First-principles data

When fcc Rh(100) roughened by a two-layer-high mound of about one monolayer of its own atoms (116 Å² surface supercell) is calculated with LAK + Boltzmann transport (remark: the same calculation in r2SCAN missed its lab check), the degree of diffuse electron scattering, 1 - p (0 when purely specular) is 0.981 and the (ρ − ρ_bulk)·d per surface of a thick film is 6.47 μΩ cm nm.
We ran PBE0-D3(BJ)//ωB97X-D3(BJ) on the formation of the RuH(PF₃)₂⁺/H⁻ ion pair in electron collisions with free RuH₂(PF₃)₂ molecules (remark: not checked against measurements) and found that its thermodynamic threshold (T = 0 K) is 9.41 eV.
When an isolated pair of neutral Ca and Ti atoms (lowest electronic state found, head-on collision, by centre-of-mass energy) is calculated with scalar-relativistic r2SCAN (remark: not checked against measurements), the minimum internuclear distance at a collision energy of 1000 eV is 0.4823 Å and the minimum internuclear distance at a collision energy of 3000 eV is 0.3206 Å.
We ran CCSD(T)//ωB97X-D3(BJ) on PbS⁺ formation from gas-phase PbS₂ (e⁻ + PbS₂ → PbS⁺ + S + 2e⁻) (remark: not checked against measurements) and found that its thermodynamic threshold (T = 0 K) is 10.57 eV.
We ran r²SCAN on N on O's site in amorphous In-Ga-Zn oxide (In:Ga:Zn = 4:1:1) (at an O site originally bonded to Ga at 2.07 Å, In at 2.18 Å, In at 2.19 Å, In at 2.20 Å) (remark: a learned potential made the glass; not checked against measurements, and a related check on crystals missed; one site in one model) and found that its energy change on filling the oxygen vacancy from ½N₂ (charge +2 before and -1 after, Fermi level at the conduction band edge, negative if favourable) is 2.28 eV.
We ran RPBE + a Boltzmann size-effect model on B₂LuRh₃ (P6/mmm) (monocrystalline, zero surface specularity, mean over crystallographic orientations) (remark: not checked against measurements; its bulk resistivity comes from a calculation that missed its lab check) and found that its thin-film resistivity at 295 K and 5 nm thickness is 100 micro-ohm cm, its thin-film resistivity at 295 K and 10 nm thickness is 84.2 micro-ohm cm, its thin-film resistivity at 295 K and 20 nm thickness is 76.1 micro-ohm cm and its thin-film resistivity at 295 K and 50 nm thickness is 71.6 micro-ohm cm.
When the ionizing electron collision that splits a free VCl molecule to give Cl + V⁺ + 2e is calculated with ωB97M-V//ωB97X-D3(BJ) (remark: not checked against measurements), the thermodynamic threshold (T = 0 K) is 10.90 eV.
We ran r2SCAN+rVV10 on the reaction Mo(C6H6)2 → Mo(C6H6)* + C6H6 at a full inhibitor layer of aniline (bound by aniline + OH* → C6H6N* + H2O; 4.5 per nm²), less one molecule per cell, on non-crystalline Al₂O₃ with 7.2 surface OH groups per square nanometer (1.11 nm² of surface per supercell) (remark: not checked against measurements; from a constrained structure, not a true saddle; one patch of a glass that a learned potential made; the constraint may raise the top; the slab has a lower form) and found that its Ea from the adsorbed state is 4.99 eV.
We ran r²SCAN on an O atom (bonded to 3 In; 2.81 Å from the defect) at an O vacancy holding one H (charge +1; as H on metal; the missing O was bonded to 3 In and 1 Zn; nearest metals Zn at 1.8 Å, In at 2.2 Å, In at 2.3 Å, In at 2.5 Å and In at 3.6 Å) in In-Ga-Zn oxide (amorphous, 5:1:3 metal atomic ratio) (remark: not checked against measurements; a learned potential made the glass; without the cell's charged background, about 0.2 eV higher per unit of positive charge; with the core hole its sign may differ) and found that its initial-state ΔBE(O 1s) vs. the O mean in the defect-free film is -0.78 eV and its defect-induced initial-state shift in the O 1s binding energy of the same atom is 0.11 eV.
We ran HSE06 ΔSCF on r2SCAN geometries on the Hᵢ–V_As center in ZB AsGa (charge 0, atom: As with 4 Ga at 2.41 to 2.49 Å, 4.0 Å from the defect) (remark: such values missed their lab check; one k-point can split like atoms by about 0.3 eV) and found that its As 3d core-level shift relative to the perfect crystal is 0.20 eV.
We ran a collision-limit estimate on r2SCAN-D4//PBE0-D3(BJ) on the gas-phase reaction NbCl4(SMe) → NbCl4 + SMe (remark: not checked against measurements) and found that its log10 of an upper bound on the high-pressure rate constant in s⁻¹ at 200 °C is -4.8, its log10 of an upper bound on the high-pressure rate constant in s⁻¹ at 300 °C is -0.7 and its log10 of an upper bound on the high-pressure rate constant in s⁻¹ at 400 °C is 2.2.
We ran r²SCAN on the ClNa (211) surface (Fm3̄m) (relaxed 1×1 slab, Na–Cl-terminated on both sides, thickness 16.0 Å, interlayer spacing 1.14 Å at the cleavage plane) (remark: on a k-mesh that may miss the band edges) and found that its calculated slab band gap including surface states is 4.47 eV.
When the reaction Si-O + NH3 → Si-NH2 + H-O of one molecule with one Si-O bond in x = 1.75 composition of a-SiOₓ modeled by Si₄₀O₇₀ (attack on Si bonded to 4 O, cleaving one typical 1.61 Å bond to O that bridges 2 Si at 142°) is calculated with r2SCAN on r2SCAN+rVV10 geometries (remark: barely checked against measurements; the glass is a bond-switching model; other bonds change too; probably about 0.2 eV too low, to judge by coupled cluster on molecules; includes the molecule's move from another atom, where it may react more easily), the transition-state energy above the molecule's lowest state beside the bond is 2.17 eV.
When the reaction CH3NCH* → CH3NC* + H* on Al-terminated RuAl(100) is calculated with rev-vdW-DF2 (remark: not checked against measurements), the energy change of the surface reaction, each species adsorbed on its own is 0.71 eV.
When an O atom (bonded to 1 In and 2 Ga; 2.81 Å from the defect) at an O vacancy holding two H (charge 0; as two H on metals; the missing O was bonded to 4 Ga; nearest metals Ga at 1.6 Å, Ga at 2.1 Å, Ga at 2.3 Å, Ga at 2.3 Å and Ga at 3.2 Å) in amorphous In-Ga oxide (In:Ga = 1:2) is calculated with r²SCAN (remark: such values missed their lab check; a learned potential made the glass), the NQCC C_Q for ¹⁷O is 5.19 MHz and the ηQ is 0.12.
When the reaction SiH2Cl2(g) → SiHCl2* + H* (dissociative adsorption) at the two atoms of one dimer (bare Ge and bare Ge) on clean Si0.75Ge0.25(001)-2×1, strained to the lattice of Si (−1.0%) (2.36 nm² cell) is calculated with r2SCAN+rVV10 (remark: one random arrangement of the alloy), the d(Si-Ge) of the new bond, product is 2.37 Å and the d(H-Ge) of the new bond, product is 1.54 Å.
When an O vacancy (charge +1; the missing O was bonded to 2 In and 2 Ga; nearest metals Ga at 1.9 Å, In at 2.0 Å, In at 2.6 Å, Ga at 2.7 Å and Zn at 3.0 Å) in In-Ga-Zn oxide (amorphous, 2:3:1 metal atomic ratio) is calculated with LAK on r2SCAN geometries (remark: not checked against measurements; a learned potential made the glass; this form is never the stable one in HSE06), the rms width of the whole ESR spectrum from In, Ga and H hyperfine coupling is 137.5 mT, the RMS field spread σB of the whole In, Ga and H EPR hyperfine pattern about its center of gravity (largest single-nucleus contribution excluded) is 47.3 mT and the participation ratio (PR) of the spin density as a fraction of a roughly 170-atom cell is 0.050.
When the band of the torsion of CH3 bonded to N (mixed with the torsion of CH3 bonded to C; one mode per cell) at the reacting site after the step N-H* + Hf(NEtMe)4 → N-Hf(NEtMe)3* + HNEtMe on saturated AlN(101̄0) with one Al–NH₂ bond per topmost Al and one N–H bond per topmost N (computational cell 0.9 nm² in area) is calculated with r2SCAN+rVV10 (remark: not checked against measurements; noisy force constants; the product may have lower forms; less sure, as it couples to atoms that were held), the out-of-plane IR intensity per cell is 0.0 km/mol.
When the P_Si defect in quartz (O₂Si) (P3₂21) (charge 0, spin 1/2, about C2 symmetry, nucleus: Si with 4 O at 1.61 Å, 4.63 Å from the atom with the most spin) is calculated with r2SCAN on HSE06 geometries (remark: this charge is never the stable one), the local spin population from Voronoi analysis is 0.000 electrons.
When the second intermediate in the aqueous cleavage of the Si-Ge bond of Si(OSiH3)3-GeH3 (a cluster model of SiGe under its native oxide) by OH⁻ (3 further explicit waters, etchant at 1 mol/L, associative path; at this point: with the bond broken and a new group on the center) is calculated with B3LYP-D4/C-PCM, the Si(central)–Ge(leaving) bond length is 4.428 Å.
When a surface Si atom (bonded to 3 Si, and to Mo of the adsorbate; 0.1 Å below the adsorbate-free surface's top heavy atom) beside reacted Mo(CO)6 (split into C5MoO5 (on Si) and CO (on Si)) on bare Si(100), with buckled dimers (p(2×2)) (coverage 0.85 per nm²) is calculated with r2SCAN ΔSCF on r2SCAN+rVV10 geometries (remark: its lab check passed, but had no case like this; other products may be lower), the Si 2p3/2 binding energy (referenced to the vacuum level of the adsorbate-free surface, calibrated to one measured line) is 104.46 eV, the Si 2p3/2 CLS relative to the substrate component is 0.22 eV, the initial-state contribution to the Si 2p3/2 core-level shift relative to the substrate peak is 0.28 eV and the Si 2p3/2 core-level shift from the substrate line (final-state part only) is -0.06 eV.
We ran r2SCAN on r2SCAN+rVV10 geometries on a surface Ru atom (bonded to 9 Ru, and to Cl of the adsorbate; level with the adsorbate-free surface's top heavy atom; one of 5 alike) beside reacted SiMeCl3 (split into CH3Cl2Si (on Ru) and Cl (on Ru)) on clean Ru(0001) (θ = 0.99 nm⁻²) (remark: other products may be lower) and found that its Q_Bader of Ru (ground state) is 0.08 e and its Bader charge on core-ionised Ru, counting the hole's positive charge is -0.21 e.
We ran rev-vdW-DF2 on the reaction Al(CH3)* → Al* + CH3* on Al/Sc-terminated Al3Sc(111) precovered with 9.5 C per nm² (slab area 1.16 × 10⁻¹⁴ cm² per cell) (remark: this method missed its lab check on clean surfaces' barriers; the layer has a lower arrangement that the search missed; the barrier may be far too high, as the path may not begin at the reactant's lowest pose; the surface itself rearranges; may include a further rebuilding of the surface; the top lies below the separated reactants or products) and found that its change in transition-state energy from the clean surface, with both energies relative to the gas is -1.25 eV.
When the aqueous cleavage of the Si-C bond of SiF-CH2 at a corner of the cage Si4(CH2)6, whose other corners bear H (a cluster model of SiC) by HF (explicit solvation by 3 further H2O, 1 mol dm⁻³ etchant, by an associative mechanism) is calculated with r2SCAN-D4/SMD//B3LYP-D4 (remark: this method missed its lab check), the free energy of activation ΔG_act (25 °C, max. rise from reactants or any prior minimum) is 160.9 kJ mol⁻¹ and the log10 of the per-bond transition state theory rate in s⁻¹ at 25 °C in 1 M etchant is -15.4.
We ran PBE0-D3(BJ)//ωB97X-D3(BJ) on the ligand-exchange pathway from TaBr₅ + SiCl₄ to TaBr₄Cl + SiBrCl₃ in the gas phase (remark: not checked against measurements) and found that its molar reaction enthalpy ΔrH at T = 298 K is 4.0 kJ mol⁻¹.
When anatase TiO2 with 1 Sn for Ti in 8 formula units ((101) film at -2% biaxial strain, space group Cm, the ideal anatase cell's axes, single domain at 0 K and fixed strain) is calculated with PBEsol (remark: the same calculation in r2SCAN+rVV10 missed its lab check), the effective dielectric constant perpendicular to the film plane over a ±1 MV/cm field range is 65.4, the out-of-plane ΔP at 1 MV/cm (stiffer polarity) is 5.57 μC/cm² and the dielectric energy storage density under 1 MV/cm perpendicular to the film for the stiffer field sign is 2.74 J/cm³.
When SiClI₃* → SiI₃* + Cl* on the Si-terminated NbSi₂(101̄2) surface is calculated with optB88-vdW//rev-vdW-DF2 (remark: the same calculation in rev-vdW-DF2 missed its lab check; the path may rise further; only an estimate, as no saddle converged), the activation barrier relative to the adsorbed reactant is 0.16 eV and the energy of the activated complex relative to the reactant in the gas phase is -0.74 eV.
We ran LAK on r2SCAN geometries on an O atom (bonded to 2 In and 2 Zn; to 2 In and 1 Zn without the defect; 3.69 Å from the defect) at an O vacancy holding two H (charge +2; as one H on metal and a hydroxyl; the missing O was bonded to 2 In and 2 Zn; nearest metals In at 2.0 Å, Zn at 2.5 Å, In at 2.8 Å, Zn at 3.1 Å and Zn at 3.5 Å) in In-Ga-Zn oxide (amorphous, 1:1:2 metal atomic ratio) (remark: such values missed their lab check; a learned potential made the glass) and found that its NQCC C_Q for ¹⁷O is 2.33 MHz.
We ran HSE06 on r2SCAN geometries on an In atom (bonded to 6 O; 2.87 Å from the defect) at interstitial H (charge -1; as a hydroxyl; nearest metals In at 2.6 Å, In at 2.7 Å, In at 2.8 Å, In at 2.9 Å and In at 2.9 Å) in a-In₂O₃ (remark: such values missed their lab check, which had only other elements; a learned potential made the glass; it may ionize in a larger cell; metals trap two of the electrons, and in HSE06 such forms are almost never as stable as charge +1; includes a lasting rearrangement of the glass) and found that its ¹¹⁵In quadrupolar coupling constant C_Q is 141 MHz.
We ran r2SCAN ΔSCF on a Zn atom (with a share of the trapped electrons; neighbours O at 1.93, 2.03 and 2.08 Å; nearest metal In at 2.59 Å; 4.19 Å from the defect) at interstitial H (charge -1; as a hydroxyl; nearest metals In at 2.6 Å, Zn at 2.6 Å, In at 2.7 Å, Zn at 2.7 Å and In at 2.8 Å) in In-Ga-Zn oxide (amorphous, 5:1:6 metal atomic ratio) (remark: not checked against measurements; a learned potential made the glass; the structure isn't a minimum in HSE06; it may ionize in a larger cell; metals trap two of the electrons, and in HSE06 such forms are almost never as stable as charge +1; without the cell's charged background, about 0.2 eV higher per unit of positive charge) and found that its Zn 2p core-level binding energy shift relative to the Zn average in the defect-free film is 0.11 eV.
We ran rev-vdW-DF2 on an ordered monolayer of the carboxylic acid C11H5F17O2 (R-COOH → RCOO* + ½ H2, R = 1H,1H,2H,2H-perfluorodecyl) on clean Mo(110) (coverage 3.58 molecules nm⁻², 1 per surface cell) (remark: this kind of calculation missed its lab check; such tilts were far too large; a carboxylate has bent over, and binds through its carbon too) and found that its θ_tilt of the chains (vs surface normal) is 25 degrees.
When a Zn atom (bonded to 3 O; 3.10 Å from the defect) at interstitial H (charge -1; as a hydroxyl; nearest metals Ga at 2.5 Å, In at 2.8 Å, Zn at 3.1 Å, Ga at 3.2 Å and Zn at 5.4 Å) in InGaZnO₄ (amorphous, low density, 5.24 g/cm³) is calculated with r²SCAN (remark: such values missed their lab check; a learned potential made the glass; it may ionize in a larger cell; metals trap two of the electrons, and in HSE06 such forms are almost never as stable as charge +1; includes a lasting rearrangement of the glass), the ⁶⁷Zn quadrupolar coupling constant C_Q is 58.2 MHz and the ηQ is 0.33.